1. monoclinic YTiTa2O8 (P2, no. 3): HSE06 calculated E_g 2.40 eV
2. rhombohedral Ba2LaTaO6 (R-3, no. 148), uniaxial [1-100] strain of +0.75%: rSCAN (remark: doubtful: the cells may differ in a second way, such as a distortion that only some of them made, so their differences needn't come from the stated change) calculated E_g 4.11 eV